DFT results

## SiSe2 (silicon diselenide) (P21/c)
r2SCAN+rVV10 results
mean atoms-in-molecules (AIM) basin volume for Si: 8.5 Å^3
mean atoms-in-molecules (AIM) basin volume for Se: 35.6 Å^3

## sodalite-type Al6Ca4O12Te
r2SCAN meta-GGA results
mean atoms-in-molecules (AIM) basin volume for Ca: 14.2 Å^3
mean atoms-in-molecules (AIM) basin volume for Al: 3.5 Å^3
mean atoms-in-molecules (AIM) basin volume for O: 19.8 Å^3
mean atoms-in-molecules (AIM) basin volume for Te: 69.2 Å^3

## SrSe3 (P-421m)
r2SCAN+rVV10 results
mean atoms-in-molecules (AIM) basin volume for Sr: 19.1 Å^3
mean atoms-in-molecules (AIM) basin volume for Se: 27.8 Å^3

## PdMg2Si2 (C2/m)
r2SCAN meta-GGA results
mean atoms-in-molecules (AIM) basin volume for Mg: 6.3 Å^3
mean atoms-in-molecules (AIM) basin volume for Pd: 24.4 Å^3
mean atoms-in-molecules (AIM) basin volume for Si: 24.3 Å^3

## CdAg2F6 (P-1)
r2SCAN meta-GGA results
mean atoms-in-molecules (AIM) basin volume for Ag: 15.1 Å^3
mean atoms-in-molecules (AIM) basin volume for Cd: 14.0 Å^3
mean atoms-in-molecules (AIM) basin volume for F: 12.9 Å^3

## Tl2Pb2Se3 (C2/m)
r2SCAN+rVV10 results
mean atoms-in-molecules (AIM) basin volume for Tl: 31.6 Å^3
mean atoms-in-molecules (AIM) basin volume for Pb: 27.7 Å^3
mean atoms-in-molecules (AIM) basin volume for Se: 31.3 Å^3

## Zr2Se (Pnnm)
r2SCAN meta-GGA results
mean atoms-in-molecules (AIM) basin volume for Zr: 18.7 Å^3
mean atoms-in-molecules (AIM) basin volume for Se: 23.4 Å^3

## Bi3Al2K3 (Cmcm)
r2SCAN+rVV10 results
mean atoms-in-molecules (AIM) basin volume for K: 24.7 Å^3
mean atoms-in-molecules (AIM) basin volume for Al: 14.0 Å^3
mean atoms-in-molecules (AIM) basin volume for Bi: 61.3 Å^3

## C17H10BrNO3 (P-1)
r2SCAN+rVV10 results
mean atoms-in-molecules (AIM) basin volume for C: 9.5 Å^3
mean atoms-in-molecules (AIM) basin volume for H: 6.4 Å^3
mean atoms-in-molecules (AIM) basin volume for O: 15.2 Å^3
mean atoms-in-molecules (AIM) basin volume for N: 15.1 Å^3
mean atoms-in-molecules (AIM) basin volume for Br: 35.8 Å^3

## K3LaP2O8 (P21/m)
r2SCAN meta-GGA results
mean atoms-in-molecules (AIM) basin volume for K: 18.2 Å^3
mean atoms-in-molecules (AIM) basin volume for La: 18.0 Å^3
mean atoms-in-molecules (AIM) basin volume for P: 2.8 Å^3
mean atoms-in-molecules (AIM) basin volume for O: 15.8 Å^3

## Rh7La4P6 (Im-3m)
r2SCAN meta-GGA results
mean atoms-in-molecules (AIM) basin volume for La: 18.6 Å^3
mean atoms-in-molecules (AIM) basin volume for Rh: 17.2 Å^3
mean atoms-in-molecules (AIM) basin volume for P: 17.9 Å^3

## SrZnF5 (C2/c)
r2SCAN meta-GGA results
mean atoms-in-molecules (AIM) basin volume for Sr: 17.0 Å^3
mean atoms-in-molecules (AIM) basin volume for Zn: 7.4 Å^3
mean atoms-in-molecules (AIM) basin volume for F: 16.6 Å^3

## MgLa4 (I4/mmm)
r2SCAN meta-GGA results
mean atoms-in-molecules (AIM) basin volume for La: 37.1 Å^3
mean atoms-in-molecules (AIM) basin volume for Mg: 30.8 Å^3

## Y6Ge2AsSe3 (C2/m)
r2SCAN+rVV10 results
mean atoms-in-molecules (AIM) basin volume for Y: 15.9 Å^3
mean atoms-in-molecules (AIM) basin volume for Ge: 33.9 Å^3
mean atoms-in-molecules (AIM) basin volume for As: 33.1 Å^3
mean atoms-in-molecules (AIM) basin volume for Se: 32.8 Å^3

## Ta2HfSi2 (P4/mbm)
r2SCAN meta-GGA results
mean atoms-in-molecules (AIM) basin volume for Hf: 14.3 Å^3
mean atoms-in-molecules (AIM) basin volume for Ta: 16.2 Å^3
mean atoms-in-molecules (AIM) basin volume for Si: 17.2 Å^3

## Bi2RhSc (P4/nmm)
r2SCAN meta-GGA results
mean atoms-in-molecules (AIM) basin volume for Sc: 12.6 Å^3
mean atoms-in-molecules (AIM) basin volume for Rh: 20.6 Å^3
mean atoms-in-molecules (AIM) basin volume for Bi: 29.5 Å^3